Computed values

compound; space group; case; lab value; functional; remark; result
t-ZrO2 (112) slab in vacuum (P42/nmc, 8 cation layers); -; Miller indices referred to a 3.6 × 3.6 × 5.2 Å cell, 1 H2O adsorbed per 37 Å² surface cell on each side; -; LDA on r2SCAN+rVV10 geometries; "the same calculation in r2SCAN+rVV10 missed its lab check; it may have no barrier to the lower form; only metastable"; "surface energy γ (mean of both faces, relative to the crystal and free H2O at 0 K) 0.8 J/m^2; ΔE_ads per H2O vs. the bare slab (exothermic if negative) -2.377 eV"
NaCl-type SrO–BaO superlattice with (001) orientation; -; P4/nmm phase, stress-free 2/2 cation-layer sequence, a ≤ b along the pseudocubic axes; -; DFT-LDA; not checked against measurements; "cell length a 5.261 Å; b-axis length 5.261 Å; c-axis length 5.283 Å; formula-unit volume 36.55 Å3"
amorphous Si3N4 with 4.3 NH2 and 4.3 NH per nm²; -; etch step (*N)2(*NH)SiF + HF(g) + H2O(g) → (*N)(*NH)SiF2 + *NH + H2O(g) (HF breaking the Si-N back bond (to *N), with H2O as the proton's relay), at the Si that starts bonded to F at 1.61, N at 1.70, N at 1.78 and N at 1.82 Å, whose 1.78 Å bond breaks, 1.16 nm² cell; -; RPBE//r2SCAN+rVV10; "not checked against measurements; its edge-sharing tetrahedra may be unusually reactive; one patch of a glass that a learned potential made; one site of one small amorphous model; the surface is metastable, as it has a lower form"; "reaction energy ΔEr (free reactants → free products) -0.58 eV; adsorbed product complex energy with respect to the isolated reactants -0.81 eV"
amorphous SiO2 with 4.1 OH per nm²; -; "reaction [C2H3O2]* + MoF6 → F* + [C2H3O2]MoF5 at a full inhibitor layer of acetic acid (bound by AcOH + OH* → C2H3O2* + H2O; 3.4 per nm²), less one molecule per cell,, 1.45 nm² cell"; -; rev-vdW-DF2//r2SCAN+rVV10; "not checked against measurements; one patch of a glass that a learned potential made; the slab has a lower form"; "reaction energy with the products still adsorbed, referenced to the separated reactants -0.87 eV; net reaction energy with reactants and products at infinite separation -0.06 eV"
amorphous InGaZnO4 generated with a cooling rate of 3 K/ps; -; "O atom (bonded to 1 In, 1 Ga and 1 Zn; 3.13 Å from the defect) at interstitial H (charge -1; as a hydroxyl; nearest metals Zn at 2.4 Å, Ga at 2.5 Å, In at 2.6 Å, In at 2.7 Å and Zn at 3.0 Å)"; -; r2SCAN meta-GGA; "such values missed their lab check; a learned potential made the glass; it may ionize in a larger cell; metals trap two of the electrons, and in HSE06 such forms are almost never as stable as charge +1; includes a lasting rearrangement of the glass"; "¹⁷O quadrupolar coupling constant C_Q 4.39 MHz; asymmetry parameter η of the electric field gradient tensor 0.46"
gaseous Rh(MeCp)(CO)2; -; name: dicarbonyl(methylcyclopentadienyl)rhodium; -; PBE0-D3(BJ)//ωB97X-D3(BJ); not checked against measurements; "ionization energy without geometry relaxation 7.47 eV; ionization energy (adiabatic) 7.17 eV; adiabatic electron affinity EA_ad 0.54 eV; anion vertical detachment energy 1.30 eV"
amorphous phase of In-Ga-Zn-O with 3:1:2 cation stoichiometry; -; "In atom (neighbours O at 2.06, 2.06, 2.11 and 2.14 Å; nearest metal Zn at 3.19 Å; 2.31 Å from the defect) at an O vacancy (charge +2; the missing O was bonded to 2 In and 1 Ga; nearest metals In at 2.3 Å, In at 2.4 Å, Ga at 2.6 Å, Zn at 3.4 Å and Ga at 3.5 Å)"; -; LAK on r2SCAN geometries; "such values missed their lab check, which had only other elements; a learned potential made the glass"; "C_Q(¹¹⁵In) 178 MHz; asymmetry parameter η of the electric field gradient tensor 0.50"
Ir; Fm-3m; free-standing 1.16 nm thick (100) film, 6 atomic layers, with 6.7 O atoms/nm² adsorbed in an ordered layer on the top face; -; RPBE on rescaled r2SCAN geometries; this method missed its lab check on elements' work functions; electron work function W, mean of the top and bottom sides 5.73 eV
3C-SiC; F-43m; W on Si's site, in its lowest form at each charge; SiC (4H, P63mc): defect level below the conduction band = 1.45 eV (for W, deep donor (+/0), approximate optical photoionization threshold, photo-induced absorption threshold); r2SCAN meta-GGA; not checked against measurements; "donor level (0/+) above Ev 1.36 eV; pressure coefficient of the energy separation from the VBM up to the (+1/0) level 8 meV/GPa; pressure coefficient of the (+1/0) transition level relative to the conduction band, as depth below the CBM -11 meV/GPa"
an O vacancy near the interface of amorphous ZrO2 on amorphous Al2O3; -; 3.1 Å into the amorphous ZrO2 from interface 2, at a site bonded to 2 Zr; -; TASK; "one site in one model; a lower structure may be missing; the same calculation in HSE06 missed its lab check"; trap energy ET − EV for the +2/+1 transition, with respect to the a-ZrO2 valence band 3.67 eV
gas-phase dissociation Nb(NtBu)F → Nb(NtBu) + F; -; -; -; ωB97M-V//ωB97X-D3(BJ); not checked against measurements; bond cleavage energy at 0 K 6.05 eV
the reaction Ti(C6H6)* → Ti(cyclo[CCHCHCHCHCH])* + H* on Si-terminated TiSi(210) (axes b < c < a); -; -; -; optB88-vdW//rev-vdW-DF2; "the same calculation in rev-vdW-DF2 missed its lab check; the barrier may be too low, as DFT didn't follow the whole path"; activation energy from the adsorbed reactant 1.11 eV
InP (indium phosphide); -; beryllium-hydrogen pair (Be_In–H_i), charge 0, C3v symmetry, local vibrational mode: the highest of 7 found about its light atoms, mainly a stretch of P-H; -; r2SCAN meta-GGA; further local modes may be missing; "H→D isotope shift of the defect's harmonic vibrational frequency -656.4 1/cm; ν(H)/ν(D) (harmonic, H → D at the defect) 1.393"
amorphous In-Zn oxide (In:Zn = 5:1); -; "In atom (bonded to 6 O; 3.65 Å from the defect) at an O vacancy holding two H (charge 0; as two H on metals; the missing O was bonded to 3 In; nearest metals In at 2.0 Å, In at 2.1 Å, In at 2.3 Å, In at 2.8 Å and In at 3.3 Å)"; -; r2SCAN meta-GGA; "not checked against measurements; a learned potential made the glass; with the core hole its sign may differ"; "initial-state chemical shift of the In 1s binding energy from its mean in the defect-free film -0.36 eV; In 1s binding energy shift in the initial-state approximation, relative to the same atom without the defect 0.01 eV"
Zn impurity at the (11-24) symmetric tilt boundary with [1-100] tilt axis in hexagonal close-packed Ru; -; one impurity atom per 0.65 nm²; -; DFT (PBEsol); only its sign in r2SCAN was checked against measurements; Rice-Wang change in cleavage work per impurity atom (negative when embrittling), impurity at its minimum-energy site on either cleaved surface -1.34 eV
SiH2(CH3)2* on Co(0001); -; -; -; RPBE//rev-vdW-DF2; "the same calculation in rev-vdW-DF2 missed its lab check; some starts fell apart, so it may be short-lived"; "E_ads (negative if bound) 0.20 eV; E_form (ref. CH4(g), SiH4(g), H2(g)) 0.85 eV"
H-loss channel forming GeH(GeH3)⁻ in DEA to gaseous GeH2(GeH3); -; -; -; CCSD(T)//ωB97X-D3(BJ); not checked against measurements; thermodynamic energy threshold E_thr at 0 K 0.90 eV
rutile germanium dioxide; P4_2/mnm; germanium–oxygen divacancy (VGe–VO), charge -1, spin 1/2, about Cs symmetry, nucleus: Ge with 6 O at 1.75 to 1.99 Å, 4.3 Å from the atom with the most spin; -; HSE06 hybrid DFT; the isotropic part lacks core polarization; "⁷³Ge hyperfine principal value A1 (ordered by increasing magnitude) 1.31 MHz; germanium-73 hyperfine tensor eigenvalue with the middle absolute value 1.31 MHz; ⁷³Ge principal hyperfine coupling constant (largest in magnitude) 1.34 MHz"
the gas-phase dissociation GaEt2Cl⁻ → GaEtCl⁻ + C2H5; -; -; -; ωB97M-V//ωB97X-D3(BJ); not checked against measurements; dissociation energy at 0 K 1.52 eV
lead at the Σ7 (321)[-111] symmetric tilt grain boundary in fcc gold; -; one impurity atom per 0.95 nm²; -; RPBE; only its sign in r2SCAN was checked against measurements; Rice-Wang change in cleavage work per impurity atom (negative when embrittling), impurity at its minimum-energy site on either cleaved surface -0.72 eV
vacancy-compensated Ca-doped Hf0.5Zr0.5O2 (monoclinic, P21/c) with 3.12% Ca on cation sites and 1.56% vacancies on O sites; -; film constrained in plane to the (001) net of the polar phase, biaxially strained by -2%, own lowest-energy orientation, alloy modeled by one Zr16Hf15CaO63 SQS; -; DFT-LDA; not checked against measurements; "smallest of the three pseudocubic lattice parameters 4.901 Å; length of the middle pseudocubic axis 5.095 Å; longest cell edge in the pseudocubic setting 5.323 Å"
NiI2 adsorbed at the Ni-terminated (100) face of δ-Ni2Si, with axes b < a < c; -; -; -; rev-vdW-DF2; some starts fell apart, so it may be short-lived; "nearest-neighbour Ni_ads–Si_surf distance 2.28 Å; shortest adsorbate-surface Ni-Ni bond length 2.50 Å; nearest-neighbour I_ads–Ni_surf distance 2.64 Å; nearest-neighbour I_ads–Si_surf distance 3.10 Å; longest nickel-iodine bond length in the adsorbate 2.59 Å"
amorphous phase of In-Ga-Zn-O with 2:1:2 cation stoichiometry; -; "Zn atom (bonded to 4 O; 3.60 Å from the defect) at interstitial H (charge -1; as H on metal; nearest metals Zn at 1.5 Å, Zn at 1.9 Å, Zn at 2.3 Å, In at 2.7 Å and Zn at 3.3 Å)"; -; LAK on r2SCAN geometries; "such values missed their lab check; a learned potential made the glass; usually not the lowest form at this charge; includes a lasting rearrangement of the glass"; C_Q(⁶⁷Zn) -22.8 MHz
an isolated pair of neutral In and Au atoms; -; lowest electronic state found, relative to the separate atoms; -; scalar-relativistic LDA; not checked against measurements; "potential energy of interaction with the atoms 0.9 Å apart 492.4 eV; potential energy of interaction with the atoms 1 Å apart 312.4 eV; potential energy of interaction with the atoms 1.1 Å apart 201.0 eV; potential energy of interaction with the atoms 1.2 Å apart 130.4 eV; potential energy of interaction with the atoms 1.3 Å apart 84.93 eV; potential energy of interaction with the atoms 1.4 Å apart 54.32 eV"